[the study of a defect (r²SCAN+rVV10, against HSE06's band edges)] AgYSe₂ (Pnma, orthorhombic), arsenic incorporated on the selenium sublattice: formation energy of the defect with the Fermi level at mid-gap, under growth conditions that favour it = 0.93 eV, E_peak of the acceptor emission = 1.72 eV, classical carrier capture barrier ΔE_b = 2.40 eV
[the study of a defect (r²SCAN+rVV10, against HSE06's band edges)] Ba₂GeS₄ (P2₁/m, monoclinic), phosphorus incorporated on the sulfur sublattice: formation energy of the defect with the Fermi level at mid-gap, under growth conditions that favour it = 1.27 eV
[the study of a defect (r²SCAN+rVV10, against HSE06's band edges)] RbI₂ (P4/mmm, tetragonal), interstitial hydrogen: formation energy of the defect with the Fermi level at mid-gap, under growth conditions that favour it = 1.66 eV
[the study of a defect (r²SCAN, against HSE06's band edges, with one trapped carrier's self-interaction removed)] BeZnS₂ (I-42d, tetragonal), lithium incorporated on the beryllium sublattice: formation energy of the defect with the Fermi level at mid-gap, under growth conditions that favour it = -0.09 eV
[the study of a defect (r²SCAN+rVV10, against HSE06's band edges)] HgBaO₂ (R-3m, rhombohedral), interstitial hydrogen: formation energy of the defect with the Fermi level at mid-gap, under growth conditions that favour it = 1.26 eV
[the study of a defect (r²SCAN, against HSE06's band edges)] silver selenate (Fd-3m, cubic), interstitial hydrogen: formation energy of the defect with the Fermi level at mid-gap, under growth conditions that favour it = 0.54 eV
[the study of a defect (r²SCAN+rVV10, against HSE06's band edges)] LiKTe (P4/nmm, tetragonal), antimony incorporated on the tellurium sublattice: formation energy of the defect with the Fermi level at mid-gap, under growth conditions that favour it = 0.44 eV
[the study of a defect (r²SCAN, against HSE06's band edges, with one trapped carrier's self-interaction removed)] ZnMgS₂ (I-42d, tetragonal), lithium incorporated on the magnesium sublattice: formation energy of the defect with the Fermi level at mid-gap, under growth conditions that favour it = -0.02 eV
[the study of a defect (r²SCAN+rVV10, against HSE06's band edges)] ThCl4 (I41/a), interstitial H: formation energy of the defect with the Fermi level at mid-gap, under growth conditions that favour it = 1.69 eV
[the study of a defect (r²SCAN+rVV10, against HSE06's band edges)] AlLi₃S₃ (C2/c, monoclinic), phosphorus incorporated on the sulfur sublattice: formation energy of the defect with the Fermi level at mid-gap, under growth conditions that favour it = 0.73 eV
[the study of a defect (r²SCAN, against HSE06's band edges)] Ag₂TeS₃ (Cc, monoclinic), interstitial hydrogen: formation energy of the defect with the Fermi level at mid-gap, under growth conditions that favour it = 1.17 eV
[the study of a defect (r²SCAN+rVV10, against HSE06's band edges)] K2ZnO2 (Ibam), N on O's site: formation energy of the defect with the Fermi level at mid-gap, under growth conditions that favour it = 2.05 eV
[the study of a defect (r²SCAN+rVV10, against HSE06's band edges)] SrNaAs (P-62m, hexagonal), interstitial hydrogen: formation energy of the defect with the Fermi level at mid-gap, under growth conditions that favour it = 1.33 eV
[the study of a defect (r²SCAN+rVV10, against HSE06's band edges)] ScNaTe₂ (R-3m, rhombohedral), antimony incorporated on the tellurium sublattice: formation energy of the defect with the Fermi level at mid-gap, under growth conditions that favour it = 0.58 eV
[the study of a defect (r²SCAN, against HSE06's band edges)] ScCuSe₂ (C2/m, monoclinic), interstitial hydrogen: formation energy of the defect with the Fermi level at mid-gap, under growth conditions that favour it = 1.98 eV, E_f(H_i⁺) at the VBM referenced to H₂(g) = 1.21 eV
[the study of a defect (r²SCAN, against HSE06's band edges, with one trapped carrier's self-interaction removed)] PbRb₄O₄ (P-1, triclinic), interstitial hydrogen: formation energy of the defect with the Fermi level at mid-gap, under growth conditions that favour it = 0.56 eV
[the study of a defect (r²SCAN+rVV10, against HSE06's band edges, with one trapped carrier's self-interaction removed)] boron thiophosphate (I222, orthorhombic), beryllium incorporated on the boron sublattice: formation energy of the defect with the Fermi level at mid-gap, under growth conditions that favour it = 0.31 eV
[the study of a defect (r²SCAN, against HSE06's band edges)] NaInSe2 (R-3m), interstitial H: formation energy of the defect with the Fermi level at mid-gap, under growth conditions that favour it = 1.29 eV, E_f(H_i⁺, E_F = E_VBM) = 0.37 eV
[the study of a defect (r²SCAN, against HSE06's band edges, with one trapped carrier's self-interaction removed)] lead titanate (R3m, rhombohedral), thallium incorporated on the lead sublattice: formation energy of the defect with the Fermi level at mid-gap, under growth conditions that favour it = 0.24 eV, defect-related photoluminescence (PL) peak energy = 1.95 eV, classical carrier capture barrier ΔE_b = 1.40 eV
[the study of a defect (r²SCAN, against HSE06's band edges)] CuLi₃Te₂ (Ibam, orthorhombic), interstitial hydrogen: formation energy of the defect with the Fermi level at mid-gap, under growth conditions that favour it = 1.16 eV, E_f(H_i⁺, E_F = E_VBM) = 1.11 eV
[the study of a defect (r²SCAN, against HSE06's band edges, with one trapped carrier's self-interaction removed)] TiLaSbO₆ (P312, trigonal), interstitial hydrogen: formation energy of the defect with the Fermi level at mid-gap, under growth conditions that favour it = -0.41 eV
[the study of a defect (r²SCAN, against HSE06's band edges, with one trapped carrier's self-interaction removed)] Th₁₆As₂O₂₉ (I-42m, tetragonal), scandium incorporated on the thorium sublattice: formation energy of the defect with the Fermi level at mid-gap, under growth conditions that favour it = -0.41 eV
[the study of a defect (r²SCAN, against HSE06's band edges)] silver thiophosphate (Pmn2₁, orthorhombic), interstitial hydrogen: formation energy of the defect with the Fermi level at mid-gap, under growth conditions that favour it = 1.55 eV
[the study of a defect (r²SCAN+rVV10, against HSE06's band edges)] Li2HfCl6 (P-31m), S on Cl's site: formation energy of the defect with the Fermi level at mid-gap, under growth conditions that favour it = 1.32 eV